Simulation summary

| Formula | Case | Method | Remark | V 2p3/2 core-level binding energy (CLBE, from the surface's pre-adsorption vacuum level, aligned to one measured peak) [eV] |
|---|---|---|---|---|
| Si(100)-(2×1) with two H atoms per dimer, one at each end | V atom (in C6H14O3V; bonded to 3 O, and to Si of the surface) of the adsorbed product of the step Si-H* + VO(OiPr)3 → Si-VO(OiPr)2* + iPrOH, areal coverage of 0.85 per square nanometer | PBEsol ΔSCF on r2SCAN+rVV10 geometries | its lab check passed, but had no case like this; its calibration, in a metal, may not carry over; the product may have lower forms; less sure, as electrons probably drifted into a level that the hole pulls down; less sure for a transition metal in a compound | 519.87 |